DFT results

| Compound | Symmetry | Case | measured | Method | Remark | Result |
|---|---|---|---|---|---|---|
| H1 Na1 O1 | Cmc21 | - | H1 Na1 O1 (orthorhombic, Cmcm): refractive index 1.472 (at 589 nm, greatest principal value) | r2SCAN | - | lowest optical phonon frequency at Γ (imaginary shown as negative) 98.62 cm^-1; orientationally averaged electronic relative permittivity ε_r,∞ 2.291; long-wavelength index of refraction (isotropic average) 1.514 |
| Bi1 Co2 Ga1 O6 | R3 | - | - | r2SCAN | not the ground state | crystal density 7.696 g/cc; nearest-neighbor distance averaged over all atoms 1.957 angstrom; cell parameter a 5.158 angstrom; unit-cell edge length c 13.84 angstrom; average of the 6 shortest interatomic distances from the Co site 2.001 angstrom |
| KMg2Cd2Sb3 | R-3m | - | - | HISS | - | theoretical band gap E_g 1.06 eV |
| F1 Lu1 Se1 | P4/nmm | - | - | r2SCAN | - | ε(0) 17.8 |
| La4 Na2 O1 S11 Ta2 | P1 | at p = 6 GPa | - | r2SCAN | - | ε(0) 23.3 |
| Cu | Fm-3m | shear strain of +1.8% between the [001] and [110] directions | unstrained Cu (Fm-3m): plasma energy 9.3 eV (optical constants) | vdW-DF2 | - | density of states N(E) averaged over approximately E_F ± 0.2 eV 0.295 states/eV per atom; average Fermi velocity 11.59 10⁵ m/s; Drude plasma energy ħω_p averaged over directions 9.037 eV; orientation-averaged ρλ product 7.071 10⁻¹⁶ Ω m²; elastic strain energy 0.986 meV atom⁻¹; τ 1.301 GPa |
| Al1 Ga5 P4 Sb2 | Pmm2 | biaxially strained by -1.5% in the (001) plane | - | PBEsol | without LO-TO splitting | highest-frequency Γ mode without LO–TO splitting 419 cm^-1 |
| SrCuO2 | Cmcm | at 7.5 GPa | - | r2SCAN+SOC | - | mean atomic volume 13.3 A^3/atom |